Calculated properties

HSE06 predicts that Ge₂O (P3̄m1) has an atomic volume of 14.4 Å3/atom.